DFT results

Formula & Symmetry & Case & Method & Remark & Result \\
\hline
In2Te5(I) & Cc & Si substituting for In (site 2 of 2), 12.5% Si & HSE06+D3(BJ) & - & calculated max. energy gap near E$_{F}$ 0.868 eV; calculated electronic gap between occupied and empty levels 0.000 eV \\
Ba$_{3}$In$_{2}$P$_{4}$ & No. 15 & substitutional As impurity at the P site (site 1 of 2), on 1 of 16 sublattice sites & r²SCAN+D3(BJ) & - & substitution energy E$_{sub}$ -0.2 eV \\
AlTe$_{2}$Y$_{6}$ & No. 189 & (10$\bar{1}$0)-oriented surface, thickness t = 14.2 Å & r²SCAN & - & calculated band gap E$_{g}$ 0.0 eV \\
Au$_{2}$BiInSn & No. 12 & - & r²SCAN+rVV10 & doubtful: it includes the strain energy of another functional's geometry & heat of formation -0.1 eV/atom \\